Computed values

baddeleyite (zirconium oxide), Ru atom occupying a Zr lattice site, charge -3, spin 1/2, about C1 symmetry, nucleus: Ru with 4 O at 1.98 to 2.13 Å and 2 Zr at 2.68 to 2.79 Å, part of the defect and with the most spin by DFT-HSE06 (remark: transition-metal guests' couplings missed their lab check; this charge is never the stable one; the orbital term is left out, and may be large) => isotropic ¹⁰¹Ru hyperfine coupling a 42.8 MHz, axial ¹⁰¹Ru hyperfine coupling b (A∥ = a + 2b) 33.1 MHz
TiN(111) with a complete NH monolayer at the would-be N positions, C atom (in C6H18N3Ti; bonded to 3 H and N; one of 2 alike) of the adsorbed product of the step N-Ti(NEtMe)3* + NH3 → N-Ti(NH2)(NEtMe)2* + HNEtMe (earlier: Ti(NEtMe)4 binds at N-H and loses NEtMe as HNEtMe), θ = 1.08 nm⁻² by r²SCAN on r²SCAN+rVV10 geometries (remark: an idealized termination; the product may have lower forms) => Bader charge of C (ground state) 0.37 e, range of the initial-state C 1s shifts over the like atoms (highest less lowest) 0.20 eV
alpha-quartz germanium oxide, Hf-P pair (Hf_Ge–P_Ge), charge +1, C1 symmetry, local vibrational mode: the 3rd highest of 9, mainly a stretch of O-P by HSE06 at r²SCAN's lattice (remark: its lab check passed, but had no case like this) => harmonic wavenumber 1094 cm-1
N on O's site in amorphous In-Ga oxide (In:Ga = 1:2), at an O site originally bonded to Ga at 1.94 Å, Ga at 1.97 Å, In at 2.19 Å by DD-PBE0 (remark: a learned potential made the glass; not checked against measurements, and a related check on crystals missed; one site in one model) => reaction energy of filling the O vacancy (negative if favourable) (from ½N2, charge +2 when empty and -1 when filled, Fermi level at the conduction band minimum) 0.14 eV
WCl5 + HBr → WBrCl4 + HCl (gas-phase protonolysis) by transition-state theory with Eckart tunneling on ωB97M-V//ωB97X-D3(BJ) (remark: this method missed its lab check on rates; strong spin-orbit coupling is left out) => log10 of the reaction probability per collision (100 °C, high-pressure limit) -6.0, log10 of the reaction probability per collision (200 °C, high-pressure limit) -5.5, log10 of the reaction probability per collision (300 °C, high-pressure limit) -5.2, log10 of the reaction probability per collision (400 °C, high-pressure limit) -4.9
NH2 on Cl/Ru(0001) at an Cl precoverage of 6.9 atoms/nm², surface cell area 1.02 nm² by RPBE//rev-vdW-DF2 (remark: the same calculation in rev-vdW-DF2 missed its lab check on clean surfaces) => formation energy (against NH3(g) and H2(g)) 0.52 eV, change in adsorption energy from the clean surface (positive if weaker) 0.70 eV
monoclinic HfO2 (space group P21/c), F on O's site next to Mg on Hf's site, charge 0, spin 1/2, on the O site with 3 Hf at a mean 2.08 Å, about C1 symmetry, nucleus: Hf with 7 O at 2.04 to 2.23 Å, 2.23 Å from the atom with the most spin by DFT-HSE06 (remark: this charge is never the stable one; the isotropic part lacks core polarization) => principal ¹⁷⁷Hf hyperfine value (smallest in size) -15.7 MHz, principal ¹⁷⁷Hf hyperfine value (middle in size) -16.4 MHz, principal ¹⁷⁷Hf hyperfine value (largest in size) -17.9 MHz
amorphous InGaZnO_x (In/Ga/Zn molar ratio 1/4/1), Ga atom (bonded to 4 O at 1.83 to 1.93 Å), quenched sample no. 4, free of defects by r²SCAN with semicore states (remark: such values missed their lab check; a learned potential made the glass) => quadrupole coupling C_Q of ⁷¹Ga 19.7 MHz
Al (aluminium) (space group Fm-3m), vacancy-trapped helium, p(He) = 1 bar, vacancies in thermal equilibrium, compound formation neglected by RPBE on rescaled r²SCAN geometries (remark: not checked against measurements) => log10 of the solubility in He atoms per host atom (100 °C) -29.6, log10 of the solubility in He atoms per host atom (400 °C) -19.1, log10 of the solubility in He atoms per host atom (800 °C) -14.1
TaB2 (tantalum diboride) (space group P6/mmm), interstitial Cl, energetically preferred site, Cl with 1 neighboring B, referenced to Cl2 gas by RPBE on rescaled r²SCAN geometries (remark: not checked against measurements; the real crystal is probably full of vacancies, unlike this ideal one; the small cell strains the interstitial, raising its energy) => solution energy (without zero-point energy) 11.06 eV, solution energy (with zero-point energy from r2SCAN) 11.13 eV
Ta2C (ditantalum carbide) (space group P-3m1), Li atom occupying a Ta lattice site, chemical potentials bounded by the elemental phases or spontaneous vacancy formation, competing compounds not considered by PBEsol on r²SCAN geometries (remark: not checked against measurements) => solution energy (Ta-rich, Li from bulk Li) 3.12 eV, solution energy (C-rich, Li from bulk Li) 2.12 eV
V_O–H complex near the a-HfO2/a-Al2O3 interface, 0.1 Å deep in a-Al2O3, measured from interface 1 by DFT-r2SCAN (remark: one site in one model; the defect moves or rebonds away from this site; a lower structure may be missing; the passivant doesn't stay bonded at the defect; its depth differs with its charge; not checked against measurements) => passivation reaction energy (negative if exothermic) exchanging atoms with H2 molecules (Fermi level at mid-gap of amorphous HfO2) 0.08 eV
reaction Cu(CH3N(CH3)CH2C(CH3)O)(dmap)* → Cu(dmap)* + CH3N(CH3)CH2C(CH3)O* on Al/Cu-terminated θ-CuAl2(101), dmap: 1-dimethylamino-2-propoxide by RPBE//rev-vdW-DF2 (remark: a bond is so stretched that an adsorbate may be little more than its pieces) => activation barrier from the adsorbed reactant 0.14 eV
freestanding (111) film of cubic-phase CeO2 (fluorite, space group Fm-3m) with a thickness of 6 cation layers, (1×2) surface supercell, unpassivated, 2 Y_Ce + 1 V_O per 102 Å², dopants in the top cation layer by r²SCAN+rVV10 (remark: not checked against measurements) => mean effective coordination number of Y 5.85, mean bond length of Y 2.277 Å, mean Bader charge of Y 2.21 e, shortest distance from Y to Y 4.19 Å, shortest distance from Y to O vacancy 2.57 Å, mean change in the bond vectors far from the dopants 0.00 Å
antiparallel bilayer of H-WTe2 sliding from AbA BaB to AbA CbC stacking, site letters run upward through the stack, cations lowercase and anions uppercase by DFT (LDA) (remark: not checked against measurements; the LDA lacks long-range dispersion) => interlayer binding energy (in AbA BaB stacking) 15.70 meV/Å²
reactant complex of the gas-phase abstraction Ru(cod)(CO)3 + O → Ru(cyclo[CH2CH2CHCHCH2CHCHCH])(CO)3 + OH, triplet; cod: 1,5-cyclooctadiene by PBE0-D3(BJ)//ωB97X-D3(BJ) (remark: not checked against measurements) => enthalpy at 298 K relative to the separated reactants -114.6 kJ/mol